Simulation summary

compound  system  method  remark  result
Ga-Zn-O in the amorphous phase (Ga:Zn at. ratio 2:1)  O atom (bonded to 1 Ga and 2 Zn; 2.35 Å from the defect) at an O vacancy holding two H (charge 0; as two H on metals; the missing O was bonded to 2 Ga and 2 Zn; nearest metals Zn at 1.7 Å, Ga at 2.0 Å, Ga at 2.2 Å, Zn at 2.4 Å and Zn at 3.5 Å)  LAK on r2SCAN geometries  such values missed their lab check; a learned potential made the glass  C_Q (e²qQ/h) of ¹⁷O 5.58 MHz
amorphous In-Ga-Zn oxide (In:Ga:Zn = 1:4:1)  O atom (bonded to 1 In and 2 Ga; 3.83 Å from the defect) at an O vacancy (charge +2; the missing O was bonded to 1 In and 2 Ga; nearest metals Ga at 2.6 Å, In at 2.6 Å, Ga at 2.8 Å, Ga at 3.0 Å and Ga at 3.2 Å)  r2SCAN  such values missed their lab check; a learned potential made the glass  C_Q (e²qQ/h) of ¹⁷O 5.90 MHz; quadrupole asymmetry parameter η 0.23
amorphous phase of In-Ga-Zn-O with 2:3:1 cation stoichiometry  O atom (bonded to 2 In and 1 Ga; 2.46 Å from the defect) at interstitial H (charge +1; as a hydroxyl; nearest metals Ga at 2.4 Å, Ga at 2.5 Å, Ga at 3.2 Å, Ga at 3.2 Å and In at 3.5 Å)  LAK on r2SCAN geometries  such values missed their lab check; a learned potential made the glass; includes a lasting rearrangement of the glass  C_Q (e²qQ/h) of ¹⁷O 3.93 MHz
In-Ga-O in the amorphous phase (In:Ga at. ratio 2:1)  O atom (bonded to 2 In and 1 Ga; to 3 In and 1 Ga without the defect; 2.47 Å from the defect) at interstitial H (charge +1; as a hydroxyl; nearest metals In at 2.5 Å, In at 2.6 Å, In at 2.8 Å, Ga at 2.9 Å and In at 3.0 Å)  LAK on r2SCAN geometries  such values missed their lab check; a learned potential made the glass; includes a lasting rearrangement of the glass  C_Q (e²qQ/h) of ¹⁷O -2.89 MHz
In-Zn-O in the amorphous phase (In:Zn at. ratio 2:1)  O atom (bonded to 2 In and 2 Zn; 3.98 Å from the defect) at interstitial H (charge -1; as a hydroxyl; nearest metals In at 2.4 Å, In at 2.5 Å, Zn at 2.6 Å, In at 2.7 Å and In at 2.8 Å)  r2SCAN  such values missed their lab check; a learned potential made the glass; it may ionize in a larger cell; metals trap two of the electrons, and in HSE06 such forms are almost never as stable as charge +1; includes a lasting rearrangement of the glass  C_Q (e²qQ/h) of ¹⁷O 2.39 MHz; quadrupole asymmetry parameter η 0.79
In-Ga-O in the amorphous phase (In:Ga at. ratio 1:2)  O atom (bonded to 3 Ga at 1.89 to 1.93 Å), sample 4, generated by quenching, no defect introduced  LAK on r2SCAN geometries  such values missed their lab check; a learned potential made the glass  C_Q (e²qQ/h) of ¹⁷O 5.89 MHz
amorphous phase of In-Ga-Zn-O with 3:2:1 cation stoichiometry  O atom (bonded to 2 In and 2 Ga at 1.94 to 2.29 Å), sample 7, generated by quenching, no defect introduced  r2SCAN with semicore states  such values missed their lab check; a learned potential made the glass  C_Q (e²qQ/h) of ¹⁷O -2.89 MHz
low-density amorphous InGaZnO₄ (5.53 g/cm³)  O atom (bonded to 1 In, 1 Ga and 1 Zn; 3.21 Å from the defect) at interstitial H (charge +1; as a hydroxyl; nearest metals Ga at 2.3 Å, Zn at 2.3 Å, Zn at 2.7 Å, Ga at 2.8 Å and In at 3.0 Å)  HSE06 on r2SCAN geometries  such values missed their lab check; a learned potential made the glass  C_Q (e²qQ/h) of ¹⁷O -4.09 MHz